Computed values

* Mo self-diffusion along the metastable form of the coincidence interface of Mo(110) with two sheets of graphene, 16:22 coincidence cell, 6.2° rotation, graphene strained -0.1% and -2.6%: r²SCAN+rVV10 (remark: the same calculation in r2SCAN missed its lab check; an idealized interface; the clean interface may be only metastable) energy of formation of a Mo vacancy 0.63 eV, energy of formation of a Mo self-interstitial 3.20 eV
* Mo self-diffusion along the Σ13 (431)[-111] symmetric tilt grain boundary in bcc Mo: RPBE (remark: the same calculation in r2SCAN missed its lab check) energy of formation of a Mo vacancy 1.64 eV, energy of formation of a Mo self-interstitial 2.07 eV